Crystal; Case; Method; Remark; Reaction energy to the adsorbed products, relative to the separated reactants [eV]; Energy of the separated products relative to the separated reactants [eV]
amorphous Si3N4 with 4.3 NH2 and 4.3 NH per nm²; "reaction Mo(MeCp)(CO)2(NO) → Mo(MeCp)(CO)(NO)* + CO (Mo(MeCp)(CO)2(NO) = dicarbonyl(methylcyclopentadienyl)(nitrosyl)molybdenum) at a full inhibitor layer of acetylacetone (enol) (bound by Hacac + NH2* → C5H7O2* + NH3; 3.4 per nm²), less one molecule per cell,, 1.16 nm² cell"; HSE06-D3(BJ)//r2SCAN+rVV10; "not checked against measurements; its edge-sharing tetrahedra may be unusually reactive; one patch of a glass that a learned potential made; the slab has a lower form"; 1.13; 1.35